| compound | space group | system | method | remark | result |
|---|---|---|---|---|---|
| LiCdCoF<sub>6</sub> | P-31c | FM ordering | rSCAN | - | net magnetic moment μ 0.44 μ_B/atom |
| CdHgZn2S4 | P1 | P1 order with 58% unlike pairs | PBE | doubtful: it includes the strain energy of another functional's geometry | total energy minus that of the Cm configuration in which 46% of pairs are unlike -14.30 meV atom⁻¹ |